Simulation summary

| compound | symmetry | case | theory | remark | result |
|---|---|---|---|---|---|
| BiIn2S4 | Imma | holes | r2SCAN with spin–orbit coupling | The undoped crystal's own electrons and holes change the coefficient by 10 μV/K or more up to 10²¹ per cm³ at 300 K, up to 10²¹ at 600 K and up to 10²¹ at 900 K, and the second set's often at heavier doping and lower temperature too. Those values, of which some even have their sign reversed, hang on the overlap, and on giving electrons and holes the same relaxation time. r2SCAN can close a real gap. HSE06 gives these bands no gap | thermopower S with 1e+18 carriers/cm³ at room temperature -3 μV/K; thermopower S with 1e+19 carriers/cm³ at room temperature -3 μV/K; thermopower S with 1e+20 carriers/cm³ at room temperature -3 μV/K; thermopower S with 1e+21 carriers/cm³ at room temperature -6 μV/K |
| 3R-CuRhO2 | - | conduction electrons | r2SCAN with spin–orbit coupling | The undoped crystal's own electrons and holes change the coefficient by 10 μV/K or more up to 10¹⁹ per cm³ at 900 K, and the second set's often at heavier doping and lower temperature too. Those values hang on the gap, and on giving electrons and holes the same relaxation time. r2SCAN usually makes a gap too narrow. HSE06 gives these bands a gap of 2.26 eV | thermopower S with 1e+18 carriers/cm³ at room temperature -586 μV/K; thermopower S with 1e+19 carriers/cm³ at room temperature -389 μV/K; thermopower S with 1e+20 carriers/cm³ at room temperature -200 μV/K; thermopower S with 1e+21 carriers/cm³ at room temperature -62 μV/K |
| BaCd2Ge2 | I4/mmm | hole carriers | r2SCAN with spin–orbit coupling | The undoped crystal's own electrons and holes change the coefficient by 10 μV/K or more up to 10²¹ per cm³ at 300 K, up to 10²¹ at 600 K and up to 10²¹ at 900 K, and the second set's often at heavier doping and lower temperature too. Those values, of which some even have their sign reversed, hang on the overlap, and on giving electrons and holes the same relaxation time. r2SCAN can close a real gap | thermopower S with 1e+18 carriers/cm³ at room temperature 2 μV/K; thermopower S with 1e+19 carriers/cm³ at room temperature 2 μV/K; thermopower S with 1e+20 carriers/cm³ at room temperature 4 μV/K; thermopower S with 1e+21 carriers/cm³ at room temperature 7 μV/K |
| tetragonal perovskite SrTaO2N | - | hole carriers | r2SCAN with spin–orbit coupling | The undoped crystal's own electrons and holes change the coefficient by 10 μV/K or more up to 10¹⁸ per cm³ at 900 K, and the second set's often at heavier doping and lower temperature too. Those values hang on the gap, and on giving electrons and holes the same relaxation time. r2SCAN usually makes a gap too narrow. HSE06 gives these bands a gap of 1.94 eV | thermopower S with 1e+18 carriers/cm³ at room temperature 481 μV/K; thermopower S with 1e+19 carriers/cm³ at room temperature 287 μV/K; thermopower S with 1e+20 carriers/cm³ at room temperature 127 μV/K; thermopower S with 1e+21 carriers/cm³ at room temperature 52 μV/K |
| CH4CsN3 | Pnma | electrons | HSE06 with spin–orbit coupling | - | thermopower S with 1e+18 carriers/cm³ at room temperature -699 μV/K; thermopower S with 1e+19 carriers/cm³ at room temperature -501 μV/K; thermopower S with 1e+20 carriers/cm³ at room temperature -303 μV/K; thermopower S with 1e+21 carriers/cm³ at room temperature -105 μV/K |
| Sr4CaF10 | I4/m | holes | HSE06 with spin–orbit coupling | - | thermopower S with 1e+18 carriers/cm³ at room temperature 764 μV/K; thermopower S with 1e+19 carriers/cm³ at room temperature 566 μV/K; thermopower S with 1e+20 carriers/cm³ at room temperature 370 μV/K; thermopower S with 1e+21 carriers/cm³ at room temperature 187 μV/K |
| LiYCu2P2 | P-3m1 | holes | r2SCAN with spin–orbit coupling | The undoped crystal's own electrons and holes change the coefficient by 10 μV/K or more up to 10²⁰ per cm³ at 300 K, up to 10²¹ at 600 K and up to 10²¹ at 900 K, and the second set's often at heavier doping and lower temperature too. Those values, of which some even have their sign reversed, hang on the overlap, and on giving electrons and holes the same relaxation time. r2SCAN can close a real gap. HSE06 gives these bands no gap | thermopower S with 1e+18 carriers/cm³ at room temperature -8 μV/K; thermopower S with 1e+19 carriers/cm³ at room temperature -8 μV/K; thermopower S with 1e+20 carriers/cm³ at room temperature -7 μV/K; thermopower S with 1e+21 carriers/cm³ at room temperature 22 μV/K |
| Ag2ZnO4 | I4_1/a | conduction electrons | HSE06 with spin–orbit coupling | - | thermopower S with 1e+18 carriers/cm³ at room temperature -787 μV/K; thermopower S with 1e+19 carriers/cm³ at room temperature -588 μV/K; thermopower S with 1e+20 carriers/cm³ at room temperature -389 μV/K; thermopower S with 1e+21 carriers/cm³ at room temperature -183 μV/K |
| Li2CeN2 | P-3m1 | electrons | HSE06 with spin–orbit coupling | The electrons are so heavy that they may hop rather than move in bands, which the calculation assumes | thermopower S with 1e+18 carriers/cm³ at room temperature -813 μV/K; thermopower S with 1e+19 carriers/cm³ at room temperature -614 μV/K; thermopower S with 1e+20 carriers/cm³ at room temperature -416 μV/K; thermopower S with 1e+21 carriers/cm³ at room temperature -221 μV/K |
| In2Te3 | Cc | conduction electrons | r2SCAN with spin–orbit coupling | The undoped crystal's own electrons and holes change the coefficient by 10 μV/K or more up to 10¹⁸ per cm³ at 900 K, and the second set's often at heavier doping and lower temperature too. Those values hang on the gap, and on giving electrons and holes the same relaxation time. r2SCAN usually makes a gap too narrow. HSE06 gives these bands a gap of 1.03 eV | thermopower S with 1e+18 carriers/cm³ at room temperature -239 μV/K; thermopower S with 1e+19 carriers/cm³ at room temperature -96 μV/K; thermopower S with 1e+20 carriers/cm³ at room temperature -83 μV/K; thermopower S with 1e+21 carriers/cm³ at room temperature -59 μV/K |
| ZnIn2GeN4 | I-42m | conduction electrons | r2SCAN with spin–orbit coupling | The undoped crystal's own electrons and holes change the coefficient by 10 μV/K or more up to 10¹⁸ per cm³ at 900 K, and the second set's often at heavier doping and lower temperature too. Those values hang on the gap, and on giving electrons and holes the same relaxation time. r2SCAN usually makes a gap too narrow. HSE06 gives these bands a gap of 1.54 eV | thermopower S with 1e+18 carriers/cm³ at room temperature -201 μV/K; thermopower S with 1e+19 carriers/cm³ at room temperature -67 μV/K |
| 2H-AlP | - | hole carriers | HSE06 with spin–orbit coupling | - | thermopower S with 1e+18 carriers/cm³ at room temperature 527 μV/K; thermopower S with 1e+19 carriers/cm³ at room temperature 333 μV/K; thermopower S with 1e+20 carriers/cm³ at room temperature 158 μV/K; thermopower S with 1e+21 carriers/cm³ at room temperature 53 μV/K |